CaCu5-type ThNi5, (0001) plane strained biaxially by +1.5%, remaining dimensions unchanged by LDA => net magnetic moment 0.11 μB per atom
intermetallic Co2NiMn (I4/mmm) by rSCAN => net magnetic moment 2.00 μB per atom
hafnium vanadium oxide HfVO4 (Pc), (001) plane strained biaxially by -3% by SCAN => net magnetic moment 0.17 μB per atom
manganese zirconium tin oxide Mn2ZrSnO6 (R3) by HSE06 => net magnetic moment 0.00 μB per atom